Calculated properties

We ran LAK on r2SCAN geometries on an O atom (bonded to 3 In; 3.87 Å from the defect) at interstitial H (charge -1; as H on metal; nearest metals In at 1.8 Å, In at 1.9 Å, In at 3.0 Å, In at 3.4 Å and Zn at 3.7 Å) in indium zinc oxide (amorphous, 2 In per 1 Zn) (remark: such values missed their lab check; a learned potential made the glass; usually not the lowest form at this charge; includes a lasting rearrangement of the glass) and found that its C_Q(¹⁷O) is 3.48 MHz.
When an O atom (bonded to 1 In, 1 Ga and 2 Zn; 3.47 Å from the defect) (the higher in coupling of 2 such) at an O vacancy with one H 3.6 Å away (charge -1; as H on metal; the missing O was bonded to 4 Zn; the metals nearest to the vacant site are Zn at 1.6 Å, In at 1.6 Å, Zn at 1.9 Å, Zn at 3.3 Å and Zn at 3.5 Å) in amorphous oxide with a metal composition of In:Ga:Zn = 1:3:6 is calculated with LAK on r2SCAN geometries (remark: such values missed their lab check; a learned potential made the glass; metals trap two of the electrons, and in HSE06 such forms are almost never as stable as charge +1; the sign means little, as η is near 1), the C_Q(¹⁷O) is 2.87 MHz.
We ran DFT (r2SCAN) on an O atom (bonded to 2 Ga and 1 Zn; 3.99 Å from the defect) at interstitial H (charge +1; as a hydroxyl; nearest metals Ga at 2.3 Å, Zn at 2.6 Å, Zn at 2.6 Å, Ga at 3.0 Å and Zn at 3.3 Å) in gallium zinc oxide (amorphous, 2 Ga per 1 Zn) (remark: such values missed their lab check; a learned potential made the glass) and found that its C_Q(¹⁷O) is 2.56 MHz and its ηQ is 0.89.
When an O atom (bonded to 2 In and 2 Zn at 1.91 to 2.18 Å) in indium zinc oxide (amorphous, 5 In per 1 Zn) (defect-free, melt-quenched sample 4) is calculated with LAK on r2SCAN geometries (remark: such values missed their lab check; a learned potential made the glass; the sign means little, as η is near 1), the C_Q(¹⁷O) is 2.21 MHz.
When an O atom (bonded to 3 Ga at 1.84 to 1.86 Å) (the lower in coupling of 2 such) in gallium zinc oxide (amorphous, 5 Ga per 1 Zn) (defect-free, melt-quenched sample 6) is calculated with r2SCAN with semicore states (remark: such values missed their lab check; a learned potential made the glass), the C_Q(¹⁷O) is 6.08 MHz.
When an O atom (bonded to 2 Ga and 1 Zn; 3.67 Å from the defect) at an O vacancy with one H 2.8 Å away (charge -1; as H on metal; the missing O was bonded to 2 Ga and 1 Zn; the metals nearest to the vacant site are Ga at 1.5 Å, Zn at 1.9 Å, Ga at 2.1 Å, Zn at 3.3 Å and Ga at 3.4 Å) in gallium zinc oxide (amorphous, 1 Ga per 1 Zn) is calculated with DFT (r2SCAN) (remark: such values missed their lab check; a learned potential made the glass; metals trap two of the electrons), the C_Q(¹⁷O) is 5.81 MHz and the ηQ is 0.40.
When an O atom (bonded to 3 In and 1 Zn; to 3 In without the defect; 3.24 Å from the defect) at an O vacancy (charge 0; the missing O was bonded to 1 In and 2 Ga; nearest metals Ga at 1.6 Å, Ga at 1.6 Å, In at 2.9 Å, Ga at 3.1 Å and Zn at 3.1 Å) in amorphous In-Ga-Zn oxide (In:Ga:Zn = 1:2:1) is calculated with HSE06 on r2SCAN geometries (remark: such values missed their lab check; a learned potential made the glass; the sign means little, as η is near 1), the C_Q(¹⁷O) is -3.29 MHz.
When an O atom (bonded to 4 Zn; 3.10 Å from the defect) at an O vacancy (charge 0; the missing O was bonded to 4 Zn; nearest metals Zn at 1.6 Å, Zn at 1.7 Å, Zn at 1.8 Å, Zn at 2.5 Å and In at 3.0 Å) in indium zinc oxide (amorphous, 1 In per 5 Zn) is calculated with DFT (r2SCAN) (remark: such values missed their lab check; a learned potential made the glass; it may ionize in a larger cell), the C_Q(¹⁷O) is 3.59 MHz and the ηQ is 0.33.